Computed values

monoclinic gallium sesquioxide, Fe_Ga-H_i, on the Ga site with 6 O neighbours at a mean 2.00 Å, net spin 4 μB at charge +2 and 5 μB at charge +1 by hybrid DFT (HSE06) (remark: the pair isn't bound at some charges; such barriers missed their lab check, and real ones can be far lower) → classical barrier for electron capture at charge state +2 (configuration-coordinate diagram) 1.19 eV
formation of Co(PF3)4* and H* from CoH(PF3)4* on the Co/Si-terminated CoSi(100) slab with CH3 preadsorbed at a surface density of 5.1 nm⁻², 1.56 nm² cell by rev-vdW-DF2 (remark: this method missed its lab check on clean surfaces' barriers; the barrier may be too high, as the path starts above the reactants' lowest state; the clean surface's value is doubtful) → transition-state energy relative to that on the clean surface, both referenced to the gas phase 0.66 eV
one Ar atom on free-standing graphene with a divacancy whose 4 rim atoms each carry one H by HSE06-D3(BJ) on r²SCAN+rVV10 geometries (remark: r2SCAN+rVV10 missed its lab check on the few such cases measured; partly strain, at r2SCAN+rVV10's lattice constant) → energy of the penetration transition state with respect to the free gas 6.54 eV, activation energy for permeation from the physisorbed state 6.66 eV
anosovite-type tritantalum pentanitride, Ca_Ta, on the 4c site with 6 N neighbours at a mean 2.08 Å, with the pure elements as reservoirs by r²SCAN with HSE06 band edges (remark: a lower state may be missing; not checked against measurements) → defect formation energy E^f for a mid-gap Fermi level 3.57 eV, most stable charge state with the Fermi level at midgap -3 e
reaction NH3* + O* → NH2* + OH* on the Pt(111) surface by r²SCAN+rVV10//rev-vdW-DF2 (remark: not checked against measurements) → ΔE_rxn (species adsorbed separately) 0.59 eV
bare TiN(100), etch step *NH2 + *NH → *N + NH3(g) (NH3 forming from NH2 and a neighbouring NH; once the site has reacted with 3 HBr), 1.16 nm² cell by RPBE//r²SCAN+rVV10 (remark: not checked against measurements; its electronic state is in doubt; the reference surface relaxed to a lower form) → E_des(product) 0.51 eV
reaction CO* → C* + O* on Ni-terminated δ-Ni2Si(100) (axes b < a < c) precovered with 5.7 CO per nm², 1.05 nm² cell by rev-vdW-DF2 (remark: not checked against measurements) → ΔE_rxn (species adsorbed separately) 1.47 eV
α-aluminum(III) oxide [R-3c], Y_Al-O_i, charge -1, spin 1/2, about C1 symmetry, nucleus: O with 2 Al at 1.85 Å, 1 O at 1.86 Å and 1 Y at 2.18 Å, part of the defect, 1.86 Å from the atom with the most spin by DD-PBE0 on HSE06 geometries (remark: this charge is never the stable one) → ¹⁷O Fermi contact term -111 MHz, ¹⁷O anisotropic HFCC A_aniso (A∥ = A_iso + 2A_aniso) -76.3 MHz, ¹⁷O nuclear quadrupole coupling e²Qq/h -5.65 MHz, net spin within the atom's Voronoi cell 0.431 electrons
rutile germanium(IV) oxide, Al_Ge-Va_O, charge 0, spin 1/2, about C2v symmetry, nucleus: O with 3 Ge at 1.87 to 1.91 Å, 1.88 Å from the atom with the most spin, mean of 2 alike by hybrid DFT (HSE06) (remark: this charge is never the stable one) → integrated p spin density inside the atomic PAW sphere 0.019 electrons
amorphous Hf2Si2O5N2 network, reaction Hf-N + H2 → Hf-H + H-N of one molecule with one Hf-N bond, at one 2.01 Å bond picked for a low transition state, with the attacked Hf bonded to 3 O and 2 N, and the leaving N to 4 Hf at angles of 96°, 103° and 151° to the bond by PBE0-D3(BJ) on r²SCAN+rVV10 geometries (remark: a learned potential made the glass; the attacked bond doesn't fully break) → calculated transition-state band gap at Γ 4.71 eV, calculated Γ-point band gap of the product supercell 4.60 eV
one Zr atom on free-standing monolayer 1H-MoTe2 with O in place of one Te of the upper face, where it lands from below by r²SCAN+rVV10 (remark: this method missed its lab check) → atom height above the monolayer mid-plane -3.52 Å
monoclinic HfO2 [P21/c], Nb on Hf's site next to Zr on Hf's site, charge 0, spin 1/2, about C1 symmetry, nucleus: Hf with 7 O at 2.05 to 2.25 Å, 3.45 Å from the atom with the most spin by DD-PBE0 on HSE06 geometries (remark: hardly checked against measurements for such a metal; the isotropic part lacks core polarization) → isotropic hyperfine coupling constant of ¹⁷⁷Hf 7.27 MHz, dipolar ¹⁷⁷Hf hyperfine coupling constant T (A∥ = a_iso + 2T) -0.16 MHz
α-cristobalite SiO2(101) surface with 4.9 single silanol groups per nm², band of the antisymmetric C-H stretch of CH3 bonded to N (the higher in wavenumber of 2 such; 2 modes per cell) at the reacting site after the step O-Mo(NMe2)3* → O-MoH(NMe2)2* + MeN=CH2 (earlier: Mo(NMe2)4 binds at O-H and loses NMe2 as HNMe2), 1.6 nm² cell by DFT (PBEsol) (remark: not checked against measurements; the product may have lower forms; rough, from few k-points) → in-plane IR intensity per cell (x + y) 13 km/mol
rutile TiO2 [P42/mnm], Ru on Ti's site, net spin 2 μB at charge 0 and 1 μB at charge -1 by HISS (remark: depends on the cell's size; the host also self-traps holes; such values missed their lab check) → vertical emission energy for recombination of a valence band hole with the defect in charge state -1 1.74 eV, vertical hole photoionization energy of the defect in charge state 0 3.38 eV
single interstitial Ni atom in a-SiOCN:H with 11% H, charge +2, mean over cells' lowest sites by DFT (r2SCAN) (remark: the glass is a bond-switching model) → Bader charge on the Ni atom 1.17 e, total magnetic moment 2 Bohr magnetons
tantalum monoarsenide [I41md], free-standing (001) slab, 1.17 nm thick,, 8 atomic layers, unlike faces with the top one Ta-terminated, with 8.4 N atoms/nm² adsorbed in an ordered layer on the top face by RPBE on rescaled r²SCAN geometries (remark: this method missed its lab check on elements' work functions) → work function Φ averaged over both faces 5.77 eV
atomic Cl adlayer on Al-terminated NiAl(100), 1.0 nm² cell by r²SCAN+rVV10//rev-vdW-DF2 (remark: not checked against measurements) → integral formation energy per adsorbate at 1.0 nm⁻², referred to gaseous Cl2 -3.14 eV, integral formation energy per adsorbate at 3.0 nm⁻², referred to gaseous Cl2 -3.13 eV, integral formation energy per adsorbate at 5.0 nm⁻², referred to gaseous Cl2 -3.09 eV, integral formation energy per adsorbate at 7.0 nm⁻², referred to gaseous Cl2 -3.05 eV, integral formation energy per adsorbate at 8.0 nm⁻², referred to gaseous Cl2 -3.01 eV, integral formation energy per adsorbate at 9.0 nm⁻², referred to gaseous Cl2 -2.97 eV
bare Al(111), ordered monolayer of the phosphonic acid C6H6F9O3P (R-PO(OH)2 → RPO3H* + ½ H2, R = 1H,1H,2H,2H-perfluorohexyl), 2.9 molecules per nm², 1 per cell by r²SCAN+rVV10 on rev-vdW-DF2 geometries (remark: this kind of calculation missed its lab check; such changes were mostly too negative; a thicker slab binds a little more weakly) → work function shift relative to the uncoated surface -0.47 eV
baddeleyite (zirconium(IV) oxide), Fe_i, in the lowest form on its migration path by DFT (r2SCAN) (remark: not checked against measurements) → Ω_rel at q = 0 7.5 Å^3
3C-carborundum, Ni_Si, 3C polytype, charge +1, spin 1/2, about C3v symmetry, nucleus: Si with 4 C at 1.88 to 1.89 Å, 3.07 Å from the atom with the most spin, mean of 3 alike by PBEsol on HSE06 geometries (remark: the isotropic part lacks core polarization) → isotropic HFCC of ²⁹Si 8.77 MHz, A_dip(²⁹Si) (A∥ = A_iso + 2A_dip) 0.01 MHz
tantalum(III) nitride [P-6m2], Y_Ta by DFT (r2SCAN) → Bader charge on Y 1.63 e, μ(Y) 0.1 Bohr magnetons, closest Y-N contact 2.32 Å, closest Y-Ta contact 2.90 Å
vanadium disilicide [P6222], S at a vacancy trap on the V sublattice, S next to 6 Si and 1 V by r²SCAN+rVV10 on rescaled r²SCAN geometries (remark: not checked against measurements) → Eb of interstitial S to the vacancy (no ZPE, Eb > 0 for attraction) 3.66 eV, S–vacancy binding energy (relative to interstitial S, positive for attraction, with r2SCAN ZPE correction) 3.67 eV
amorphous In-Ga-Zn-O (In:Ga:Zn = 2:1:3), O atom (of a hydroxyl; neighbours Ga at 2.00 Å (which has 5 O), Zn at 2.04 Å (4 O), In at 2.35 Å (6 O); H at 0.974 Å; 0.97 Å from the defect) at interstitial H (charge +1; as a hydroxyl; nearest metals Ga at 2.4 Å, In at 2.5 Å, Zn at 2.6 Å, Zn at 2.7 Å and In at 3.2 Å) by r²SCAN with half a core hole (remark: such values missed their lab check; a learned potential made the glass; includes a lasting rearrangement of the glass) → O K-edge XANES onset shift (same atom, with defect minus without) 1.86 eV, E_centroid(with defect) − E_centroid(without defect) for the same atom's O K-edge absorption 1.41 eV
AlN(10-10) surface with one OH on every surface Al atom and one H on every surface N atom, etch step *Al + *NH2 + HBr(g) → *Al-Br + NH3(g) (HBr turning NH2 into NH3; once the site has reacted with 1 HBr), 0.93 nm² cell by r²SCAN+rVV10 (remark: not checked against measurements; other bonds change too; the surface is metastable, as it has a lower form) → ΔE_rxn (separated reactants → separated products, best site found) 0.27 eV
Si(111), with one CH3 on each top Si atom, one impact of a neutral 50 eV Ar atom, incident along the normal, on a line that passes 1.03 Å from H 2.3 Å above the top and 1.30 Å from H 2.3 Å above the top, slab at 0 K by r²SCAN molecular dynamics (remark: not checked against measurements; the slab is thin for this impact; one trajectory, not a mean) → kinetic energy of the Si ejected from the back 3.08 eV, exit angle of the Si ejected from the back (from the normal) 19 degrees
BSG (Si30B8O72, B:Si = 4:15), reaction Si-O + H2 → Si-H + H-O of one molecule with one Si-O bond, at one 1.63 Å bond picked as typical, with the attacked Si bonded to 4 O, and the leaving O to 2 Si at an angle of 124° to the bond by r²SCAN on r²SCAN+rVV10 geometries (remark: not checked against measurements; the glass is a bond-switching model) → energy of the molecular precursor state relative to the gas-phase molecule plus the empty glass -0.03 eV
interstitial O near the interface of Al2O3 on 4H-SiC(0001), 5.0 Å into the 4H-SiC from interface 2, the C face, (000-1), of 4H-SiC against Al2O3, bonded to 1 C + 2 Si at charge +2, bonded to 3 Si at charge -2 by hybrid DFT (HSE06) (remark: one site in one model) → total spin magnetization in charge state 0 0.00 Bohr magnetons, d(O–C), shortest bond of the O atom, q = 0 1.396 Å, IAO partial charge on O (charge state 0) -0.67 e
the aqueous reaction SiHF2(SiH3) + HOCl → HCl + SiHF2(OSiH3), undissociated molecules at 1 mol/L in pure water, no explicit solvent by r²SCAN-D4/SMD//B3LYP-D4 (remark: checked against only a few measurements) → ΔrG(25 °C) -460.6 kJ mol⁻¹
a-Ga-Zn-O (cation ratio Ga:Zn = 1:2), Zn atom (bonded to 4 O; 3.45 Å from the defect) at interstitial H (charge +1; as a hydroxyl; nearest metals Zn at 2.3 Å, Zn at 2.5 Å, Ga at 2.6 Å, Zn at 2.8 Å and Zn at 2.9 Å) by DFT (r2SCAN) (remark: not checked against measurements; a learned potential made the glass; without the cell's charged background, about 0.2 eV higher per unit of positive charge; with the core hole its sign may differ) → initial-state Zn 1s core-level binding energy shift relative to the Zn average in the defect-free film 0.19 eV, initial-state Zn 1s core-level shift (CLS) from the same atom's binding energy in the pristine structure 0.10 eV
magnesium monoxide, Li_Mg, charge -1, atom: Mg with 6 O at 2.04 to 2.11 Å, 4.2 Å from the defect by HSE06 ΔSCF on r²SCAN geometries (remark: such values missed their lab check, which had only other elements; the frozen core may make Mg's shifts 10 to 20% too large) → Mg 2p core-level binding energy shift from the defect-free crystal -0.46 eV
a-In-Zn-O (cation ratio In:Zn = 5:1), O atom (bonded to 3 In and 1 Zn; 3.24 Å from the defect) at an O vacancy holding two H (charge +2; as one H on metal and a hydroxyl; the missing O was bonded to 3 In; nearest metals In at 2.0 Å, In at 2.3 Å, In at 2.7 Å, Zn at 2.8 Å and In at 3.5 Å) by DFT (r2SCAN) (remark: not checked against measurements; a learned potential made the glass; without the cell's charged background, about 0.2 eV higher per unit of positive charge; with the core hole its sign may differ) → initial-state O 1s core-level binding energy shift relative to the O average in the defect-free film 0.54 eV, initial-state O 1s core-level shift (CLS) from the same atom's binding energy in the pristine structure 0.19 eV
aqueous Si–N bond breaking in Si(NH2)F2–NHSiH3 (model cluster for silicon nitride) by the HO2⁻ ion without breaking its O–O bond, 3 further explicit waters, etchant at 1 mol/L, associative path by r²SCAN-D4/SMD//B3LYP-D4 (remark: this method missed its lab check) → Gibbs free energy of the reactant complex relative to the separated reactants at 25 °C 9.5 kJ mol⁻¹, first transition-state free energy referenced to the reactants at infinite separation (silicon–oxygen bond formation, 25 °C) 27.1 kJ mol⁻¹, free energy of intermediate 1 (adduct) at 25 °C with respect to the separated reactants -26.9 kJ mol⁻¹, ΔG of TS2 vs. separated reactants (H transfer, 25 °C) -16.0 kJ mol⁻¹, G_rel of intermediate 2 (adduct, 25 °C, reference: reactants at infinite separation) -20.8 kJ mol⁻¹, Gibbs energy ΔG at 25 °C of the third TS referenced to the separated reactants (Si–O bond formation accompanied by 2 hydrogen transfers) -2.3 kJ mol⁻¹